Formula & System & Functional & Remark & Result \\
\hline
OH- and NH-covered beta-phase Si$_{3}$N$_{4}$(0001) (6.0 and 6.0 per nm², respectively) & surface N atom (bonded to 3 Si; 1.2 Å below the surface's top heavy atom; one of 3 alike) & r2SCAN+rVV10 & the surface is metastable, as it has a lower form & r(N-Si) 1.72 Å \\
bixbyite indium(III) oxide & substitutional silicon impurity at the indium site adjacent to a substitutional nitrogen impurity at the oxygen site, q = 0, point group C1 & PBEsol at r2SCAN's lattice & the structure may be metastable in r2SCAN & N–Si bond length at the defect 1.740 Å; average Si–O bond length over 3 bonds to the defect Si 1.730 Å \\